antifluorite Mg2Ge [Fm-3m], Cr substituting for Mg, 1 in 32
functional: DD-RSH-CAM
M_tot per cell: 4 μ_B
largest single-site spin moment (m_max): 4.034 μ_B

Nb3S4 [P6_3/m]
functional: PBEsol+DMFT
maximum long-time d-shell magnetic moment in the paramagnetic phase: 0.104 μ_B
largest instantaneous d-shell magnetic moment: 1.657 μ_B

ScRhAs(10-10) [P-62m], 17.0 Å film
functional: PBEsol
density of electronic states g(E) within roughly 0.2 eV on either side of the Fermi level: 0.691 states/eV per atom

orthorhombic platinum silicide, Zr_Pt center, 1 in 16
functional: r2SCAN
substitutional energy: 0.81 eV

Sc3Rh2In3 [P-62m], (10-10) surface, 12.8 Å film
functional: HISS
computed electronic band gap: 0.00 eV

RbLaTl2Br6 [R3], Cs substituting for Rb, 1 in 4
functional: PBEsol
substitutional energy: -0.10 eV

rutile molybdenum dioxide(110), 6.5 Å film
functional: PBEsol
remark: doubtful
surface energy: 0.83 J/m²

SnPt2Se6 [P-31m]
functional: r2SCAN+D3(BJ)
volume per atom: 23.9 Å3/atom

Sc6Sn2O [P-3m1]
functional: HSE06
density of electronic states g(E) within roughly 0.2 eV on either side of the Fermi level: 0.828 states/eV per atom

La2Ni4GeP3 [P4mm], neutral P-on-Ni antisite (next to 2 Ge and 2 P), 30-atom cell, from the pure elements
functional: r2SCAN
formation enthalpy: 1.91 eV

Fr4OCl2(100) [I4/mmm], 5.8 Å film
functional: PBEsol
surface energy: 0.05 J/m²

NbCu2Zn3 [P4/mmm], Cd_Zn center (14-fold site), 1 in 12
functional: PBEsol
substitutional energy: 0.47 eV

RbK2NbO4(100) [I-42m], 5.9 Å film
functional: PBEsol
electron affinity: 1.18 eV

Y8ZnAl2 [P-1]
functional: r2SCAN
density of electronic states g(E) within roughly 0.4 eV on either side of the Fermi level: 0.961 states/eV per atom

Y3Zn2Al3 [Cmcm], (010) surface, 10.5 Å film
functional: r2SCAN
vacuum work function: 3.27 eV

ordered In0.5Al1.5BAs3 [P1], Pb_Al center (site 2 of 3), 1 in 6
functional: LDA
remark: doubtful: it includes the strain energy of another functional's geometry
substitutional energy: 2.18 eV

Mg7In2Ga2 [C2/m], Pb_In center, 1 in 6
functional: PET-OMAD-S (machine-learned potential)
substitutional energy: 0.14 eV

Mg3In [P6_3/mmc], neutral In_Mg center, 24-atom cell
functional: r2SCAN
density of electronic states g(E) within roughly 0.4 eV on either side of the Fermi level: 0.391 states/eV per atom

Ba2Sr3Nb4O15 [P3m1]
functional: r2SCAN
remark: doubtful: the cell and its end members may not have kept one structure
ΔH_mix relative to Ba5Nb4O15 (P-3m1) and Sr5Nb4O15 (P-3m1): 4.336 meV atom⁻¹

PoSbBr [P3m1], nanosheet, 1 layer
functional: r2SCAN+D3(BJ)
ΔEf: -0.32 eV per atom

RhSn2 [I4/mcm], Ge_Sn center, 1 in 16
functional: PBEsol
substitutional energy: 0.34 eV

BaYBi [I4/mmm]
functional: HSEsol
density of electronic states g(E) within roughly 0.2 eV on either side of the Fermi level: 1.072 states/eV per atom

W13Cr3 [Amm2]
functional: PBEsol
density of electronic states g(E) within roughly 0.4 eV on either side of the Fermi level: 0.604 states/eV per atom

LiLuSeS [P1]
functional: HSE06
VRH shear modulus G: 29.95 GPa
Hill-averaged Young's modulus: 74.51 GPa
ΔH_mix relative to LiLuS2 (R-3m) and LiLuSe2 (R-3m): 6.240 meV atom⁻¹
Poisson's ratio (Voigt–Reuss–Hill average): 0.244
longitudinal sound speed in the polycrystalline material: 3.892 km/s
transverse acoustic velocity vT in polycrystalline form: 2.266 km/s

RbNdO2(11-20) [R-3m], 3.6 Å film
functional: PBEsol+SOC
electron affinity: 1.58 eV

α-cristobalite germanium dioxide, Ir_Ge center, 1 in 8
functional: HSE06
computed max. energy gap near EF: 2.642 eV
computed E_gap (HOMO-LUMO): 2.642 eV
M_tot per cell: 3 μ_B
largest single-site spin moment (m_max): 1.918 μ_B
experimental value: undoped GeO2 (rutile, P42/mnm): band gap = 4.68 eV

Mg4CuPt23Ga4 [I4/mmm]
functional: r2SCAN
density of electronic states g(E) within roughly 0.4 eV on either side of the Fermi level: 0.631 states/eV per atom

AlB2AsPSb [Cm]
functional: HSE06
density: 4.403 g/cc
average nearest-neighbor distance: 2.144 Å
lattice constant a: 19.22 Å
unit cell dimension b: 3.639 Å
c: 6.307 Å
lattice parameter β (conventional cell): 109.1 °

wurtzite indium antimonide [P6_3mc], Ir_In center, 25% Ir
functional: TASK
computed E_gap (HOMO-LUMO): 0.000 eV

ordered Mg0.5Zn1.5La [P4/mmm]
functional: vdW-DF3-opt2
volume per atom: 22.9 Å3/atom

V5Pd [C2/m], Nb_V center (site 2 of 3), 1 in 20
functional: HSE06
substitutional energy: 0.34 eV

CsIrS2 [P63/mmc], neutral Cs vacancy, 32-atom cell, from the pure elements
functional: PET-OMat-S (machine-learned potential)
formation enthalpy: 0.63 eV